Calculated properties

LAK on r²SCAN geometries run on amorphous InGaZnO4 (cooled at 3 K/ps), Ga atom (bonded to 4 O; 2.90 Å from the defect) at an O vacancy holding one H (charge -1; as H on metal; the missing O was bonded to 2 In, 1 Ga and 1 Zn; nearest metals Zn at 1.7 Å, Ga at 1.7 Å, In at 2.0 Å, In at 2.3 Å and Zn at 3.2 Å) (remark: such values missed their lab check; a learned potential made the glass; it may ionize in a larger cell; metals trap two of the electrons, and in HSE06 such forms are almost never as stable as charge +1) finished: ⁷¹Ga C_Q = -18.6 MHz